{"formula": "hydrogen–sodium neutral-atom pair in isolation", "case": "lowest electronic state found, relative to the separated-atom limit", "xc": "scalar-relativistic r2SCAN", "remark": "not checked against measurements", "V(r = 0.6 Å) [eV]": 21.10, "V(r = 0.7 Å) [eV]": 14.33, "V(r = 0.8 Å) [eV]": 9.870, "V(r = 0.9 Å) [eV]": 6.601, "V(r = 1 Å) [eV]": 4.125, "V(r = 1.1 Å) [eV]": 2.263}
{"formula": "oxygen–magnesium neutral-atom pair in isolation", "case": "lowest electronic state found, relative to the separated-atom limit", "xc": "scalar-relativistic Hartree-Fock", "remark": "not checked against measurements", "V(r = 0.3 Å) [eV]": 1026.5, "V(r = 0.35 Å) [eV]": 709.7, "V(r = 0.4 Å) [eV]": 499.2, "V(r = 0.45 Å) [eV]": 357.8, "V(r = 0.5 Å) [eV]": 261.4, "V(r = 0.6 Å) [eV]": 147.9}